First-principles data

LaNiGe (11-20) in P6₃/mmc, hexagonal, 8.2 Å thick film
functional: DFT-r2SCAN
E_surf: 1.4 J m-2